First-principles data

When C substituting for N adjacent to B substituting for Si (C$_\text{N}$–B$_\text{Si}$) in beta-silicon nitride (P6$_{3}$/m, #176) (nitrogen site having 3 silicon neighbours, mean distance 1.74 Å, excess of spin-up over spin-down worth 1 μB at charge -1 and 0 μB at charge -2, charge -1 relaxed to a metastable form) is calculated with r2SCAN + one-dimensional multiphonon theory with HSE06 coupling (remark: the pair isn't bound at some charges; other routes probably dominate; such values missed their lab check badly, and real capture can be far faster), the electron capture cross section by direct multiphonon emission at room temperature for the defect in charge state -1 is 2.4e-24 cm².
We ran r2SCAN+rVV10 on Ca-Hf co-doped wurtzite AlN with 8.33% Ca and 8.33% Hf on the cation sites ((0001) epitaxial film, biaxial strain of +1%, alloy modelled by one Al$_{40}$Ca$_{4}$Hf$_{4}$N$_{48}$ SQS, spatially uniform P reversal passing through hexagonal BN-like layers) and found that its transition-state cell volume normalised by the number of cation sites is 20.33 Å³, its c/a at the transition state is 1.387 and its calculated E$_{g}$ (at the transition state) is 2.18 eV.
When an O self-interstitial (O$_\text{i}$) in magnesium oxide (MgO) (Fm-3m, #225) (+1 charge state, C_2h symmetry) is calculated with RPBE at r2SCAN's lattice, the O–O bond length at the defect is 1.379 angstrom.
We ran r2SCAN on the recoil ejection of F from the surface of (100)-oriented molybdenum with 5.1 × 10¹⁴ fluorine atoms/cm² added to its bare surface (T = 0 K, cell area A = 0.79 nm², outward recoil ⊥ surface, outermost F bound to 2 substrate Mo atoms) (remark: this method missed its lab check on differences between elements' cohesive energies; r2SCAN probably overstates the slab's magnetism) and found that its neutral F removal energy at frozen geometry is 5.69 eV.
When a Cl atom (bonded to Al of the surface) of reacted BCl3 (split into BCl2 (on O) and Cl (on Al)) on hydroxylated α-Al$_{2}$O$_{3}$(0001) surface with 5.1 terminal and 5.1 bridging OH groups per nm² (θ = 0.73 nm⁻²) is calculated with HSE06 ΔSCF on r2SCAN+rVV10 geometries (remark: not checked against measurements; other products may be lower), the Cl 2p3/2 XPS chemical shift referenced to the Cl atom bonded to B in the free BCl$_{3}$ molecule is -2.38 eV.
We ran r2SCAN + Landauer transport on W at the Σ3 (111)[1-10] symmetric tilt grain boundary (coherent twin) in fcc Ir (substituting for Ir, 1.3 solute atoms per nm²) (remark: this method missed its lab check on pure metals' clean boundaries; may not be converged) and found that its solute-induced increase in specific grain boundary resistance is 0.0731 fΩ m², its RA is 0.171 fΩ m², its mean electron reflectivity is 24.4 % and its area-normalized Landauer conductance is 1.430 ×10¹⁵ S/m².
We ran rev-vdW-DF2 on Co(CH3CH(CH3)NCHCNCH(CH3)CH3)(iPr-dad) adsorbed on Co/Si-terminated CoSi2(110) (iPr-dad: 1,4-diisopropyl-1,4-diazabutadiene) and found that its smallest bond length between Co of the adsorbate and Si of the surface is 2.16 angstrom, its shortest Co-Co bond length at the adsorbate/surface interface is 2.51 angstrom, its smallest bond length between N of the adsorbate and Co of the surface is 2.02 angstrom, its smallest bond length between N of the adsorbate and Si of the surface is 1.86 angstrom, its smallest bond length between C of the adsorbate and Si of the surface is 1.89 angstrom and its longest intra-adsorbate C-C bond length is 1.53 angstrom.
We ran r2SCAN ΔSCF on HSE06+D3(BJ) geometries on a Hf atom (bonded to 5 O at 1.94 to 2.56 Å and 1 S at 2.93 Å; 2.0 Å from the defect's centre; 1.4 Å into the amorphous HfO2 from the interface) at an O dangling bond (backed by two Hf) (charge -1; 1.2 Å into the amorphous HfO2 from the interface) in a stack of 1L WS$_{2}$ covered by amorphous HfO$_{2}$ (remark: atoms' shifts narrowly missed their lab check; one small model of the interface; the frozen core made Hf's shifts 21% too large in test molecules) and found that its ΔE$_{B}$(Hf 4f) referenced to the average line position inside the a-HfO$_{2}$ layer without the defect is -0.84 eV.
When SiH$_{2}$I adsorbed at Ni/Si-terminated NiSi(111) with 1.9 nm⁻² of pre-adsorbed dmap (1.54 nm² cell, dmap: 1-dimethylamino-2-propoxide) is calculated with r2SCAN+rVV10//rev-vdW-DF2 (remark: the same calculation in rev-vdW-DF2 missed its lab check on clean surfaces; the layer has a lower arrangement that the search missed), the formation energy w.r.t. SiH$_{4}$(g) + HI(g) + H$_{2}$(g) is -1.93 eV.
When the reaction In-O + NH3 → In-NH2 + H-O of one molecule with one In-O bond in amorphous InGaZnO4 (at one 2.27 Å bond picked for a low product, with the attacked In bonded to 5 O, and the leaving O to 1 Ga, 2 Zn and 1 In at angles of 90°, 95° and 118° to the bond, before the molecule comes) is calculated with r2SCAN+rVV10 (remark: a learned potential made the glass), the q$_{Bader}$(attacked In) is 1.90 e and the leaving O Bader charge is -1.28 e.
When the band of the O-H stretch of weakly hydrogen-bonded OH bonded to Si (the lower in wavenumber of 2 such; one mode per cell) at the reacting site before the step Hf-O-H* + AlMe3 → Hf-O-AlMe2* + CH4 (earlier: HfCl4 binds at O-H and loses Cl as HCl, then H2O replaces the grafted group's Cl with OH, releasing HCl (three times)) on α-cristobalite SiO2(101) with 4.9 single silanols per nm² (1.6 nm² cell) is calculated with r2SCAN+rVV10 (remark: such values missed their lab check in r2SCAN+rVV10; rough for a hydrogen-bonded group), the Morse-corrected vibrational frequency is 3484 1/cm.
We ran LC-ωPBE-D3(BJ)/SMD//B3LYP-D4 with no outer waters and a literature proton hydration energy on the one-electron reduction of aqueous [Cr(NH$_{3}$)(H$_{2}$O)$_{5}$]³⁺ to [Cr(NH$_{3}$)(H$_{2}$O)$_{5}$]²⁺ (remark: the same calculation in ωB97M-V/SMD missed its lab check; the method's mean absolute error on like measurements is 0.44 V) and found that its standard electrode potential vs SHE is 0.30 V.